Calculated properties

formula  system  functional  remark  Bader charge of the reacting W atom at the transition state [e]  Bader charge of the reacting Hf atom at the transition state [e]  Bader charge of the reacting Cl atom at the transition state [e]
clean tungsten (110) surface  reaction HfCl4 → HfCl3* + Cl* at a full inhibitor layer of (dimethylamino)dimethyl(3,3,3-trifluoropropyl)silane (bound by SiMe2(C2H4CF3)(NMe2) → SiC6H13NF3* + CH3*; 1.3 per nm²), surface cell area 1.48 nm²  r2SCAN+rVV10  the inhibitors move aside, over an unknown barrier  0.23  1.94  -0.70